{"formula": "Nb9Pd9Rh26", "sg": "Cm, no. 8", "xc": "PBEsol", "shear modulus [GPa]": 130, "E-modulus [GPa]": 334}
{"formula": "NaPd3Si2", "sg": "Imma, no. 74", "xc": "r²SCAN", "shear modulus [GPa]": 53, "E-modulus [GPa]": 140}
{"formula": "Ca2NiAu", "sg": "Amm2", "xc": "r²SCAN", "shear modulus [GPa]": 25, "E-modulus [GPa]": 63}
{"formula": "Cu3O12Sn2Ta2", "sg": "Pn-3, no. 201", "xc": "r²SCAN+U", "shear modulus [GPa]": 107, "E-modulus [GPa]": 276}
{"formula": "AuCs2Si", "sg": "I-42m, no. 121", "xc": "r²SCAN", "shear modulus [GPa]": 3, "E-modulus [GPa]": 7}
{"formula": "Mg6Ni13Rh3Si7", "sg": "R3m, no. 160", "xc": "r²SCAN", "shear modulus [GPa]": 81, "E-modulus [GPa]": 208}
{"formula": "Heusler GeLiNi2", "case": "spin-paired calculation", "xc": "r²SCAN", "shear modulus [GPa]": 44.5, "E-modulus [GPa]": 121}
{"formula": "AsCoZr", "sg": "Pnma, no. 62", "xc": "r²SCAN", "shear modulus [GPa]": 95, "E-modulus [GPa]": 239}
{"formula": "LuNiGe", "sg": "Pnma", "xc": "r²SCAN", "shear modulus [GPa]": 69, "E-modulus [GPa]": 176}
{"formula": "ordered Mg0.75Hg0.25Se", "sg": "P-43m, no. 215", "xc": "r²SCAN+rVV10", "shear modulus [GPa]": 16, "E-modulus [GPa]": 43}
{"formula": "FeMn4Sb4", "sg": "C2/m, no. 12", "xc": "r²SCAN", "shear modulus [GPa]": 28, "E-modulus [GPa]": 69}
{"formula": "Pd7Se4", "sg": "P-43m, no. 215", "xc": "r²SCAN", "shear modulus [GPa]": 15, "E-modulus [GPa]": 43}
{"formula": "Ba7Hf4O17", "sg": "P2_1/c, no. 14", "xc": "r²SCAN+rVV10", "shear modulus [GPa]": 65, "E-modulus [GPa]": 167}
{"formula": "BO4V", "sg": "P3_121, no. 152", "xc": "r²SCAN", "shear modulus [GPa]": 40, "E-modulus [GPa]": 88}
{"formula": "Ga2Y", "sg": "P6/mmm, no. 191", "xc": "r²SCAN", "shear modulus [GPa]": 63, "E-modulus [GPa]": 151}
{"formula": "O4PbW", "sg": "P2_13, no. 198", "xc": "r²SCAN", "shear modulus [GPa]": 19, "E-modulus [GPa]": 47}
{"formula": "B16WZr7", "sg": "R-3m, no. 166", "xc": "r²SCAN", "shear modulus [GPa]": 238, "E-modulus [GPa]": 543}
{"formula": "Ru4Sc2SnTe", "sg": "P4/mmm, no. 123", "xc": "r²SCAN", "shear modulus [GPa]": 109, "E-modulus [GPa]": 275}
{"formula": "BaS3Sb6Sc6Sr2Zr6", "sg": "Pmmn, no. 59", "xc": "r²SCAN", "shear modulus [GPa]": 37, "E-modulus [GPa]": 96}
{"formula": "AlTeI", "sg": "Pnma", "xc": "r²SCAN+rVV10", "shear modulus [GPa]": 11, "E-modulus [GPa]": 28}
{"formula": "GaN2Nd", "sg": "I-42d, no. 122", "xc": "r²SCAN", "shear modulus [GPa]": 49, "E-modulus [GPa]": 131}
{"formula": "O4RhV", "sg": "Cmcm, no. 63", "xc": "r²SCAN", "shear modulus [GPa]": 56, "E-modulus [GPa]": 143}
{"formula": "ordered Ta1.25Nb0.75C", "sg": "Pm, no. 6", "xc": "r²SCAN", "shear modulus [GPa]": 149, "E-modulus [GPa]": 376}
{"formula": "B2Ba2O5", "sg": "P-1, no. 2", "xc": "PBEsol", "shear modulus [GPa]": 18, "E-modulus [GPa]": 49}
{"formula": "AgF3", "sg": "P6_122, no. 178", "xc": "r²SCAN", "shear modulus [GPa]": 14, "E-modulus [GPa]": 38}
{"formula": "AsGe2Zr3", "sg": "I-4m2, no. 119", "xc": "r²SCAN", "shear modulus [GPa]": 59, "E-modulus [GPa]": 153}
{"formula": "ScTa2N", "sg": "I4/mmm", "xc": "r²SCAN", "shear modulus [GPa]": 93, "E-modulus [GPa]": 241}
{"formula": "BaSr2V2O8", "sg": "R-3m", "xc": "r²SCAN", "shear modulus [GPa]": 40, "E-modulus [GPa]": 103}
{"formula": "Al2AsBeInSe4", "sg": "P1, no. 1", "xc": "r²SCAN", "shear modulus [GPa]": 28, "E-modulus [GPa]": 71}
{"formula": "GeIrPd2Te2", "sg": "Pnma, no. 62", "xc": "r²SCAN", "shear modulus [GPa]": 40, "E-modulus [GPa]": 108}
{"formula": "BaPd2Si2", "sg": "P4/mmm", "xc": "r²SCAN", "shear modulus [GPa]": 48, "E-modulus [GPa]": 122}
{"formula": "Na12O17V4", "sg": "Pm, no. 6", "xc": "r²SCAN", "shear modulus [GPa]": 18, "E-modulus [GPa]": 47}